First-principles data

1. Ca₄Cu₃Al (space group Pmm2, #25), neutral vacant Ca site (next to 7 Cu), 32-atom simulation cell, with respect to the elemental phases: PET-OMat-S (machine-learned potential) defect formation enthalpy ΔH_f 1.79 eV
2. SrCaNiZn (space group R3m), neutral Zn-on-Ni antisite, 28-atom cell, from the pure elements: SevenNet-l3i5 (machine-learned potential) defect formation enthalpy ΔH_f -0.02 eV
3. Hf₂Se₃Te (space group Pm, #6), neutral O at an interstitial site, 24-atom simulation cell, with respect to the elemental phases: HSE06+D3(BJ) (remark: doubtful: it includes the strain energy of another functional's geometry) defect formation enthalpy ΔH_f -2.02 eV
4. MgZn₃O₄ (space group P2₁/m, #11), neutral vacant O site (next to 2 Mg and 4 Zn), 32-atom simulation cell, with respect to the elemental phases: r2SCAN+D4 defect formation enthalpy ΔH_f 5.44 eV
5. Pt7Ag (space group Fm-3m), neutral H interstitial, 32-atom cell, Pt-rich: DFT-PBEsol defect formation enthalpy ΔH_f 0.32 eV
6. Na₂TlInS₄ (space group P2/m, #10), neutral vacant Tl site, 32-atom simulation cell, with respect to the elemental phases: DFT-PBEsol defect formation enthalpy ΔH_f 4.29 eV
7. Li4HF3 (space group Pm-3m), neutral F vacancy, 32-atom cell, from the pure elements: DFT-HSE06 defect formation enthalpy ΔH_f 7.08 eV
8. SrAg₂SeTe (space group P3m1, #156), neutral vacant Sr site, 30-atom simulation cell, with respect to the elemental phases: DFT-r2SCAN defect formation enthalpy ΔH_f 5.09 eV
9. Li₂HOCl (space group P4mm, #99), neutral vacant Cl site, 40-atom simulation cell, with respect to the elemental phases: r2SCAN+D4 (remark: doubtful: it includes the strain energy of another functional's geometry) defect formation enthalpy ΔH_f 5.11 eV
10. In₃Al₂Sb₅ (space group Cm, #8), neutral In on the Sb site (site 3 of 3), 30-atom simulation cell, with respect to the elemental phases: SevenNet-0 (machine-learned potential) defect formation enthalpy ΔH_f 1.03 eV
11. Ti4GaC2 (space group Cmcm), neutral Ga-on-C antisite, 42-atom cell, from the pure elements: SevenNet-l3i5 (machine-learned potential) defect formation enthalpy ΔH_f 3.04 eV
12. SrNb₇O₉ (space group P4/mmm, #123), neutral vacant O site (site 2 of 4), 34-atom simulation cell, with respect to the elemental phases: MS1 (remark: doubtful: it includes the strain energy of another functional's geometry) defect formation enthalpy ΔH_f 6.13 eV
13. Ti₃WAl₂ (space group P4/mmm, #123), neutral vacant W site, 24-atom simulation cell, with respect to the elemental phases: SG4 (remark: doubtful: it includes the strain energy of another functional's geometry) defect formation enthalpy ΔH_f 2.60 eV
14. In3Al2P2As3 (space group Imm2), neutral As interstitial, 30-atom cell, from the pure elements: DFT-PBEsol defect formation enthalpy ΔH_f 2.65 eV
15. InGa₄N₅ (space group Cm, #8), neutral vacant Ga site (site 3 of 4), 30-atom simulation cell, with respect to the elemental phases: DFT (LDA) (remark: doubtful: it includes the strain energy of another functional's geometry) defect formation enthalpy ΔH_f 7.67 eV
16. InGa₂AlSb₄ (space group Amm2, #38), neutral Al on the Ga site, 32-atom simulation cell, with respect to the elemental phases: SevenNet-0+D3(BJ) (machine-learned potential) defect formation enthalpy ΔH_f -0.03 eV
17. Pd₇ZnAs₂Te₂ (space group I4/mmm, #139), neutral Te on the As site, 24-atom simulation cell, with respect to the elemental phases: MS-B86bl (remark: doubtful: it includes the strain energy of another functional's geometry) defect formation enthalpy ΔH_f 0.00 eV
18. InGaAl₄As₆ (space group Cm, #8), neutral vacant As site (site 6 of 6), 36-atom simulation cell, with respect to the elemental phases: DFT (LDA) (remark: doubtful: it includes the strain energy of another functional's geometry) defect formation enthalpy ΔH_f 3.19 eV
19. Pt₃Ni (space group P-6m2, #187), neutral vacant Ni site, Pt-rich limit, 36-atom supercell: DFT-HSE06 (remark: doubtful: it includes the strain energy of another functional's geometry) defect formation enthalpy ΔH_f 0.99 eV
20. Ga₃Al₂B₃P₈ (space group P222, #16), neutral vacant P site (next to 1 B), 32-atom simulation cell, with respect to the elemental phases: DFT-r2SCAN defect formation enthalpy ΔH_f 3.03 eV
21. TaNbWMo (space group Cmm2, #35), neutral Ta on the W site, 36-atom simulation cell, with respect to the elemental phases: DFT-PBEsol defect formation enthalpy ΔH_f 0.02 eV
22. Sr₃Ca₃As₄P₂ (space group P-62m, #189), neutral vacant P site, 36-atom simulation cell, with respect to the elemental phases: DFT-PBEsol (remark: doubtful) defect formation enthalpy ΔH_f 1.95 eV
23. Ga3AlAs2Sb2 (space group Pm), neutral Sb interstitial, 32-atom cell, from the pure elements: DFT-PBEsol (remark: doubtful) defect formation enthalpy ΔH_f 2.59 eV
24. CdHgZn₂Se₄ (space group P1, #1), neutral vacant Se site (next to 1 Hg and 3 Zn), 32-atom simulation cell, with respect to the elemental phases: DFT (LDA) (remark: doubtful: it includes the strain energy of another functional's geometry) defect formation enthalpy ΔH_f 2.44 eV
25. ScHfZr2 (space group P4/mmm), neutral Zr-on-Hf antisite, 32-atom cell, from the pure elements: vdW-DF-cx (remark: doubtful: it includes the strain energy of another functional's geometry) defect formation enthalpy ΔH_f -0.10 eV
26. Mg2Hg4Se3Te3 (space group P1), neutral Mg vacancy (next to 3 Se and 1 Te), 36-atom cell, from the pure elements: r2SCAN+rVV10 defect formation enthalpy ΔH_f 4.01 eV
27. Ba₂ZrPdO₆ (space group Fm-3m, #225), neutral vacant Zr site, 40-atom simulation cell, with respect to the elemental phases: DFT (LDA) (remark: doubtful: it includes the strain energy of another functional's geometry) defect formation enthalpy ΔH_f 14.44 eV
28. Y2Au4Zn5 (space group Fmmm), neutral Au-on-Zn antisite (site 3 of 3), 33-atom cell, from the pure elements: r2SCAN+SOC (remark: doubtful: it includes the strain energy of another functional's geometry) defect formation enthalpy ΔH_f 0.25 eV
29. Mo2S3Te (space group P2/m), neutral H interstitial, 24-atom cell, from the pure elements: r2SCAN+D3(BJ)+SOC defect formation enthalpy ΔH_f 1.33 eV
30. GaAlNP (space group Cm, #8), neutral vacant Ga site (next to 2 N), 36-atom simulation cell, with respect to the elemental phases: DFT-r2SCAN defect formation enthalpy ΔH_f 3.25 eV
31. Na₄MgSi₂Se₆ (space group C2, #5), neutral Mg on the Na site (site 3 of 4), 26-atom simulation cell, with respect to the elemental phases: DFT-PBEsol defect formation enthalpy ΔH_f 1.60 eV
32. Hf₂TiNi₄Si₄ (space group Immm, #71), neutral vacant Ni site, 33-atom simulation cell, with respect to the elemental phases: DFT-r2SCAN defect formation enthalpy ΔH_f 1.99 eV